DFT results

We ran r2SCAN meta-GGA on Sr8Al7 intermetallic (space group P213, cubic) and found that its smallest aluminum–aluminum separation d_min is 2.67 Å and its first-neighbor distance r(Sr–Al) is 3.34 Å.